## Langmuir–Hinshelwood step cyclo[C(C(C)(CH3))CCHC(CH3)(O)CHCH](a) + O(a) → cyclo[C(C(C)(CH2))CCHC(CH3)(O)CHCH](a) + OH(a) over Ru(10-11)
harmonic transition-state theory on optB88-vdW//rev-vdW-DF2 results
remark: the same calculation in rev-vdW-DF2 missed its lab check on barriers
log10 of the forward rate constant in s⁻¹ at 200 °C, per site at unit coverages: -1.4
log10 of the forward rate constant in s⁻¹ at 300 °C, per site at unit coverages: 1.1
log10 of the forward rate constant in s⁻¹ at 400 °C, per site at unit coverages: 2.8
log10 k_b (s⁻¹ per site, unit coverages) at 300 °C: 4.8

## the reaction AlHBr* → AlBr* + H* on Mo(110)
harmonic transition-state theory on optB88-vdW//rev-vdW-DF2 results
remark: the same calculation in rev-vdW-DF2 missed its lab check on barriers; a bond is so stretched that an adsorbate may be little more than its pieces
log10(k_f/s⁻¹) at 200 °C: 12.0
log10(k_f/s⁻¹) at 300 °C: 12.3
log10(k_f/s⁻¹) at 400 °C: 12.4